Computed values

F interstitial in amorphous InGaZnO<sub>4</sub> (cooling rate 270 K/ps) (average over sites) was studied in HISS + transition-state theory with r2SCAN prefactors (remark: a learned potential made the glass; not checked against measurements; a lower hop is often missed; one hop doesn't show how mobile it is), where its log10 k<sub>hop</sub> for F relocating by its lowest-barrier hop, k in s⁻¹, q = -1, 100 °C equals -0.5, its log10 k<sub>hop</sub> for F relocating by its lowest-barrier hop, k in s⁻¹, q = -1, 250 °C equals 3.3 and its log10 k<sub>hop</sub> for F relocating by its lowest-barrier hop, k in s⁻¹, q = -1, 400 °C equals 5.5. an O vacancy holding one H in amorphous In-Sn oxide (In:Sn = 9:1) (mean over sites) was studied in DD-PBE0 + transition-state theory with r2SCAN prefactors (remark: a learned potential made the glass; not checked against measurements; in r2SCAN it would probably ionise first at most sites), where its lg(k/s⁻¹) at 100 °C of the lowest-barrier reaction turning metal-bound H into hydroxyl, q = +1 equals -3.9, its lg(k/s⁻¹) at 250 °C of the lowest-barrier reaction turning metal-bound H into hydroxyl, q = +1 equals 0.9 and its lg(k/s⁻¹) at 400 °C of the lowest-barrier reaction turning metal-bound H into hydroxyl, q = +1 equals 3.7. Cl interstitial in amorphous In-Ga-Zn-O (In:Ga:Zn = 1:2:1) (average over sites) was studied in HSE06 + transition-state theory with r2SCAN prefactors (remark: a learned potential made the glass; not checked against measurements; a lower hop is often missed; one hop doesn't show how mobile it is), where its log10 k<sub>hop</sub> for Cl relocating by its lowest-barrier hop, k in s⁻¹, q = -1, 100 °C equals -4.9, its log10 k<sub>hop</sub> for Cl relocating by its lowest-barrier hop, k in s⁻¹, q = -1, 250 °C equals 0.2 and its log10 k<sub>hop</sub> for Cl relocating by its lowest-barrier hop, k in s⁻¹, q = -1, 400 °C equals 2.9.